Calculated properties

According to PBE, HfMgN$_{2}$ (R$\bar{3}$m, No. 166) has a ρ of 8.39 g/cm³, a signed distance to the hull of all other phases (positive above) of 11 meV per atom and an E$_{coh}$ of 6.02 eV atom⁻¹.
According to the Bethe-Salpeter equation (on r²SCAN's bands), Be$_{2}$B$_{2}$O$_{5}$ (P2$_{1}$, No. 4) has a BSE-calculated electron–hole binding energy of the lowest-lying spin-singlet exciton of 1.200 eV, an E(first bright exciton) − E(S$_{1}$) of 0.000 meV, an offset above S$_{1}$ of the lowest singlet exciton that is not optically dark of 0.000 meV, a total oscillator strength f$_{tot}$ of the first bright exciton of 0.18 per nm³, an oscillator strength of the first bright exciton along its strongest polarization direction of 0.5 per nm³ and a singlet–triplet energy gap ΔE$_{ST}$ of 232.4 meV.
At the r²SCAN+rVV10 level, In$_{2}$BaTe$_{4}$ (I422, No. 97) shows an enthalpy of formation of -0.95 eV atom⁻¹.
At the r²SCAN+rVV10 level, Cs$_{3}$As$_{7}$ (R3, No. 146) shows a magnetic moment of 0.00 μB/atom.